First-principles data

hexagonal CaAuAs(11$\bar{2}$0) in P6$_{3}$mc, hexagonal, t$_{film}$ = 11.0 Å / TM / computed E$_{g}$: 0.61 eV
monoclinic AgCu$_{9}$(100) in C2/m, monoclinic, t$_{film}$ = 4.0 Å / HSE06 / computed E$_{g}$: 0.00 eV